First-principles data

* 2H-AlN, defect pair of substitutional carbon on the nitrogen site and substitutional beryllium on the aluminum site, charge +4, C1 symmetry, local vibrational mode: the highest of 3, mainly a stretch of N-C: r2SCAN meta-GGA harmonic wavenumber 1190 cm-1, harmonic wavenumber (72-site cell, one k-point) 1178 cm-1, harmonic wavenumber (¹³C in place of ¹²C at the defect's C) 1165 cm-1, harmonic wavenumber (¹⁵N in place of ¹⁴N at an N 1.37 Å from the defect's C) 1176 cm-1
* pristine GaN(10-10), gain peak (mostly the antisymmetric deformation of CH3 bonded to N) in the infrared difference spectrum (after less before, reacting groups only, field normal to the surface, 20 cm-1 line width) of the step SiMe3(NMe2) → SiMe3* + NMe2*, computational cell 1.0 nm² in area: r²SCAN+rVV10 (remark: the product may have lower forms) harmonic wavenumber 1431 cm-1